Computed values

wurtzite BeO (space group P63mc), interstitial Li, charge +1 by HSE -> distance from Li to O (the 3 nearest O) 1.77 Å, stretching force constant between Li and O (the 3 nearest O) 5.1 eV/Å², distance from Li to Be (the 3 nearest Be) 1.90 Å, stretching force constant between Li and Be (the 3 nearest Be) 6.5 eV/Å², distance from Li to O (the 4th to 6th nearest O) 2.02 Å, stretching force constant between Li and O (the 4th to 6th nearest O) -0.1 eV/Å²
c-In2O3, Li-on-In substitution, In site with C2 symmetry, charge state -2 by HSE -> distance from Li to O (the 2 nearest O) 2.05 Å, distance from Li to O (the 3rd to 4th nearest O) 2.36 Å, distance from Li to O (the 5th to 6th nearest O) 2.45 Å
monoclinic HfO2, Li-on-Hf substitution, defect charge of -3 by HSE -> distance from Li to O (the 7th nearest O) 2.60 Å